Calculated properties

[r2SCAN meta-GGA] alpha-Al₂O₃ (space group R3̄c, rhombohedral), nearest-neighbor La(Al)–Cuᵢ pair, charge +1 (remark: such values missed their lab check): initial-state chemical shift of the O 1s binding energy with respect to the defect-free host, averaged over 3 atoms located 1.6 Å from the center of the defect = 0.20 eV, initial-state chemical shift of the O 1s binding energy with respect to the defect-free host, averaged over 3 atoms located 2.3 Å from the center of the defect = 0.65 eV, initial-state chemical shift of the O 1s binding energy with respect to the defect-free host, averaged over 3 atoms located 3.5 Å from the center of the defect = -0.07 eV, initial-state chemical shift of the O 1s binding energy with respect to the defect-free host, averaged over 3 atoms located 4.2 Å from the center of the defect = 0.72 eV, initial-state chemical shift of the O 1s binding energy with respect to the defect-free host, averaged over 3 atoms located 5.0 Å from the center of the defect = 0.66 eV